Computed values

Calculations on Pt<sub>6</sub>SiY<sub>2</sub> in R-3m, No. 166 with PBEsol yield a V/N of 17 Å³/atom.
With PET-OMat-S (machine-learned potential), we obtain for Hf8Mo3WPb4 in I4/mmm (remark: doubtful: it relaxed to a cell whose proportions differ from the given one's by over 8%) a V/N of 21 Å³/atom.
With PBEsol, we obtain for Pb4SnSe3S2 in Cm a V/N of 27 Å³/atom.
Calculations on BeMg<sub>3</sub>S<sub>4</sub> in I-42m, No. 121 with HSE06 yield a V/N of 20 Å³/atom.